Relaxed structures from a DFT study of these cases:
- Co(CO)3(NO) adsorbed on a full inhibitor layer of (dimethylamino)trimethylsilane (bound by SiMe3(NMe2) → SiC5H14N* + ½ H2; 1.9 per nm²) on bare Ru(0001)
- the reaction Co(CO)3(NO) → Co(CO)2(NO)* + CO* at a full inhibitor layer of (dimethylamino)trimethylsilane (bound by SiMe3(NMe2) → SiC5H14N* + ½ H2; 1.9 per nm²) on bare Ru(0001)
- the reaction Co(CO)3(NO) → Co(CO)3* + NO* at a full inhibitor layer of (dimethylamino)trimethylsilane (bound by SiMe3(NMe2) → SiC5H14N* + ½ H2; 1.9 per nm²) on bare Ru(0001)
- the reaction Co(CO)3(NO) → Co(CO)3(NO)* (between the inhibitors) at a full inhibitor layer of (dimethylamino)trimethylsilane (bound by SiMe3(NMe2) → SiC5H14N* + ½ H2; 1.9 per nm²) on bare Ru(0001)
- Co(CO)3(NO) adsorbed on a full inhibitor layer of (dimethylamino)trimethylsilane (bound by SiMe3(NMe2) → SiC5H14N* + ½ H2; 1.9 per nm²), less one molecule per cell, on bare Ru(0001)
- the reaction Co(CO)3(NO) → Co(CO)2(NO)* + CO* at a full inhibitor layer of (dimethylamino)trimethylsilane (bound by SiMe3(NMe2) → SiC5H14N* + ½ H2; 1.9 per nm²), less one molecule per cell, on bare Ru(0001)

They can include metastable forms and reference structures, such as a clean host or a free molecule. Learned potentials proposed many of the starting structures, and made any amorphous part.

A slab (C13CoH28N3O4Ru100Si2), relaxed in r2SCAN+rVV10 with the first 50 atoms held:
151
Lattice="13.485 0 0 -6.7425 11.6784 0 0 0 25" pbc="T T F"
Ru 0 1.557 6
Ru 2.697 1.557 6
Ru 5.394 1.557 6
Ru 8.091 1.557 6
Ru 10.788 1.557 6
Ru -1.349 3.893 6
Ru 1.348 3.893 6
Ru 4.045 3.893 6
Ru 6.742 3.893 6
Ru 9.439 3.893 6
Ru -2.697 6.229 6
Ru 0 6.229 6
Ru 2.697 6.229 6
Ru 5.394 6.229 6
Ru 8.091 6.229 6
Ru -4.046 8.564 6
Ru -1.349 8.564 6
Ru 1.348 8.564 6
Ru 4.045 8.564 6
Ru 6.742 8.564 6
Ru -5.394 10.9 6
Ru -2.697 10.9 6
Ru 0 10.9 6
Ru 2.697 10.9 6
Ru 5.394 10.9 6
Ru 1.348 0.779 8.126
Ru 4.045 0.779 8.126
Ru 6.742 0.779 8.126
Ru 9.439 0.779 8.126
Ru 12.136 0.779 8.126
Ru 0 3.114 8.126
Ru 2.697 3.114 8.126
Ru 5.394 3.114 8.126
Ru 8.091 3.114 8.126
Ru 10.788 3.114 8.126
Ru -1.349 5.45 8.126
Ru 1.348 5.45 8.126
Ru 4.045 5.45 8.126
Ru 6.742 5.45 8.126
Ru 9.439 5.45 8.126
Ru -2.697 7.786 8.126
Ru 0 7.786 8.126
Ru 2.697 7.786 8.126
Ru 5.394 7.786 8.126
Ru 8.091 7.786 8.126
Ru -4.046 10.121 8.126
Ru -1.349 10.121 8.126
Ru 1.348 10.121 8.126
Ru 4.045 10.121 8.126
Ru 6.742 10.121 8.126
Ru 0.002 1.568 10.244
Ru 2.692 1.564 10.248
Ru 5.395 1.56 10.249
Ru 6.74 3.881 10.215
Ru -2.699 6.238 10.249
Ru 5.381 6.244 10.218
Ru 8.088 6.224 10.218
Ru -4.051 8.547 10.248
Ru -1.343 8.562 10.24
Ru 4.038 8.57 10.248
Ru -5.398 10.903 10.247
Ru 8.092 1.572 10.252
Ru 10.789 1.552 10.264
Ru -1.339 3.89 10.25
Ru 1.348 3.887 10.268
Ru 4.05 3.891 10.256
Ru 9.444 3.893 10.265
Ru 0.007 6.222 10.257
Ru 2.687 6.229 10.256
Ru 1.349 8.574 10.263
Ru 6.752 8.558 10.259
Ru -2.687 10.886 10.252
Ru 0.011 10.882 10.255
Ru 2.692 10.893 10.257
Ru 5.39 10.899 10.268
Ru 1.336 0.735 12.314
Ru 4.048 0.762 12.267
Ru 6.741 0.788 12.267
Ru 9.457 0.814 12.292
Ru 12.116 0.758 12.28
Ru 2.722 3.119 12.324
Ru 5.386 3.103 12.339
Ru 10.784 3.095 12.296
Ru -1.324 5.461 12.277
Ru 1.368 5.473 12.291
Ru 4.018 5.488 12.281
Ru 6.718 5.476 12.27
Ru -2.676 7.785 12.287
Ru -0.006 7.769 12.306
Ru 2.726 7.76 12.293
Ru 5.362 7.786 12.298
Ru -4.042 10.116 12.276
Ru -1.373 10.15 12.322
Ru 4.067 10.116 12.3
Ru 6.721 10.112 12.299
Ru 0.004 3.107 12.392
Ru 8.146 3.133 12.389
Ru 9.535 5.459 12.386
Ru 1.361 10.145 12.396
Ru 8.076 7.796 12.576
N 7.073 4.188 13.797
O 6.033 3.529 14.292
H 3.152 3.55 14.271
C 1.288 0.308 14.398
C 9.765 5.516 14.432
Co 7.937 5.726 14.381
H 0.198 7.432 14.438
C 8.156 8.272 14.372
C -1.671 10.595 14.386
H 9.224 0.442 14.61
H -1.707 11.668 14.646
H 7.463 0.7 14.743
N -0.004 3.037 14.654
H 11.357 3.11 14.697
N 1.334 10.332 14.665
H -6.321 11.394 14.725
H -4.566 11.435 14.742
H 1.112 4.836 14.829
H -2.599 10.143 14.771
H 12.052 1.478 14.862
H -0.656 5.035 14.888
H 2.36 8.493 14.948
H 3.397 9.927 14.895
C 8.293 0.06 15.064
C -1.306 2.53 15.139
C 2.941 2.864 15.129
H 3.786 2.173 15.182
C 0.177 4.402 15.198
O -2.861 5.472 15.248
Si 1.322 1.94 15.256
H -1.334 7.544 15.328
C -0.308 7.921 15.296
C 2.436 9.539 15.254
Si -0.286 9.785 15.31
O 8.252 8.768 15.425
H 3.032 3.553 15.977
C 7.585 5.841 16.081
H 8.399 0.149 16.153
H -1.384 2.63 16.229
H 0.217 7.535 16.177
H 0.195 4.388 16.297
H 2.425 9.602 16.351
C 1.036 1.678 17.094
C -0.37 10.3 17.115
O 7.35 5.907 17.203
H -0.491 11.378 17.238
H 0.176 1.035 17.291
H 1.915 1.165 17.495
H -1.253 9.824 17.552
H 0.914 2.603 17.662
H 0.492 9.981 17.705

A slab (C13CoH28N3O4Ru100Si2), relaxed in r2SCAN+rVV10 with the first 50 atoms held:
151
Lattice="13.485 0 0 -6.7425 11.6784 0 0 0 25" pbc="T T F"
Ru 0 1.557 6
Ru 2.697 1.557 6
Ru 5.394 1.557 6
Ru 8.091 1.557 6
Ru 10.788 1.557 6
Ru -1.349 3.893 6
Ru 1.348 3.893 6
Ru 4.045 3.893 6
Ru 6.742 3.893 6
Ru 9.439 3.893 6
Ru -2.697 6.229 6
Ru 0 6.229 6
Ru 2.697 6.229 6
Ru 5.394 6.229 6
Ru 8.091 6.229 6
Ru -4.046 8.564 6
Ru -1.349 8.564 6
Ru 1.348 8.564 6
Ru 4.045 8.564 6
Ru 6.742 8.564 6
Ru -5.394 10.9 6
Ru -2.697 10.9 6
Ru 0 10.9 6
Ru 2.697 10.9 6
Ru 5.394 10.9 6
Ru 1.348 0.779 8.126
Ru 4.045 0.779 8.126
Ru 6.742 0.779 8.126
Ru 9.439 0.779 8.126
Ru 12.136 0.779 8.126
Ru 0 3.114 8.126
Ru 2.697 3.114 8.126
Ru 5.394 3.114 8.126
Ru 8.091 3.114 8.126
Ru 10.788 3.114 8.126
Ru -1.349 5.45 8.126
Ru 1.348 5.45 8.126
Ru 4.045 5.45 8.126
Ru 6.742 5.45 8.126
Ru 9.439 5.45 8.126
Ru -2.697 7.786 8.126
Ru 0 7.786 8.126
Ru 2.697 7.786 8.126
Ru 5.394 7.786 8.126
Ru 8.091 7.786 8.126
Ru -4.046 10.121 8.126
Ru -1.349 10.121 8.126
Ru 1.348 10.121 8.126
Ru 4.045 10.121 8.126
Ru 6.742 10.121 8.126
Ru 0.007 1.57 10.25
Ru 2.694 1.567 10.233
Ru 5.391 1.57 10.249
Ru 6.736 3.88 10.217
Ru -2.699 6.234 10.244
Ru 5.383 6.246 10.22
Ru 8.092 6.224 10.219
Ru -4.055 8.554 10.245
Ru -1.344 8.563 10.228
Ru -5.384 10.899 10.247
Ru 0.013 10.881 10.248
Ru 8.101 1.57 10.256
Ru 10.784 1.556 10.259
Ru -1.338 3.884 10.256
Ru 1.346 3.883 10.267
Ru 4.039 3.886 10.252
Ru 9.444 3.89 10.268
Ru 0.003 6.224 10.253
Ru 2.687 6.226 10.257
Ru 6.75 8.55 10.259
Ru 1.343 8.571 10.26
Ru 4.041 8.57 10.251
Ru -2.699 10.887 10.259
Ru 2.69 10.896 10.259
Ru 5.388 10.89 10.256
Ru 12.139 0.737 12.291
Ru 1.309 0.75 12.326
Ru 4.032 0.756 12.288
Ru 6.725 0.766 12.275
Ru 9.44 0.814 12.297
Ru 2.712 3.11 12.295
Ru 10.775 3.095 12.307
Ru -1.315 5.483 12.283
Ru 1.363 5.461 12.297
Ru 4.012 5.465 12.284
Ru 6.722 5.471 12.27
Ru -2.668 7.817 12.29
Ru -0.016 7.766 12.282
Ru 2.717 7.762 12.293
Ru 5.357 7.78 12.3
Ru -4.019 10.099 12.293
Ru 4.041 10.09 12.29
Ru 6.745 10.128 12.3
Ru -1.349 10.176 12.33
Ru 0.005 3.131 12.412
Ru 5.351 3.121 12.358
Ru 8.15 3.131 12.399
Ru 9.528 5.468 12.367
Ru 1.381 10.099 12.415
Ru 8.071 7.795 12.573
N 7.08 4.196 13.801
C 0.107 0.19 14.039
C -1.171 11.521 14.03
H 12.464 0.401 14.172
H 6.341 0.695 14.163
O 6.032 3.549 14.295
Co 7.954 5.741 14.38
C 9.797 5.732 14.393
C 8.085 8.303 14.358
H 4.655 0.299 14.464
H 6.943 10.86 14.496
H -2.077 3.81 14.62
N -0.12 3.015 14.71
N 1.331 10.136 14.725
H 3.053 2.279 14.81
H -1.019 7.942 14.795
H 3.201 11.108 14.83
H 8.553 0.532 14.854
H 11.464 2.055 14.879
H 1.342 8.02 14.949
H 1.536 4.315 14.988
H -0.055 5.104 15.016
H 2.938 8.784 14.97
C -1.543 3.003 15.128
O -2.796 5.882 15.161
C 2.183 11.246 15.213
Si 0.686 1.486 15.271
C 0.502 4.213 15.322
C 1.898 8.89 15.297
Si -0.402 10.343 15.272
O 8.12 8.813 15.41
C 2.496 1.769 15.602
C -1.218 8.697 15.561
H -2.304 8.838 15.576
H 2.959 0.788 15.749
C 7.624 5.867 16.082
H -1.638 3.179 16.206
H 2.22 11.263 16.309
H 0.475 4.15 16.419
H 1.881 8.922 16.396
H 2.617 2.332 16.532
H -0.927 8.286 16.533
H 6.687 0.575 16.867
H 12.398 0.728 16.883
C -0.034 1.009 16.936
C -0.392 11.217 16.93
O 7.392 5.953 17.204
H 0.518 0.14 17.307
H -1.418 11.227 17.311
H 0.072 1.803 17.68
H 0.218 10.699 17.675
